Q: What does rMS-RPBEl give for orthorhombic Cs₂SeF₂Br₂Cl₂ in Fmmm (remark: doubtful: the cell and its end members may not have kept one structure)?
A: The formation energy referenced to the I4/mmm phases of Cs₂SeF₂Cl₄ and Cs₂SeF₂Br₄ is 1.171 meV/atom.

Q: What does DFT-LDA give for Cs2SeF2Br3Cl in Fmm2 (remark: doubtful: the cell and its end members may not have kept one structure)?
A: The formation energy referenced to the I4/mmm phases of Cs₂SeF₂Cl₄ and Cs₂SeF₂Br₄ is 2.603 meV/atom.